First-principles data

We ran GGA-PBEsol on rhombohedral ScHfC2 (scandium hafnium carbide) [R-3m, #166] and found that its computed energy gap is 0.00 eV. We ran HSE06 hybrid DFT on orthorhombic TlNbSe3 (thallium niobium selenide) [P2_12_12_1, #19] and found that its computed energy gap is 0.63 eV. As measured, HfO2 (monoclinic, P21/c) has a band gap of 5.8 eV. When monoclinic HfO2 (hafnium oxide) [C2/m, #12] is calculated with PBE0, the computed energy gap is 7.36 eV. When Cu3TaTe4 [Pc] is calculated with HSE06 hybrid DFT, the computed energy gap is 0.00 eV.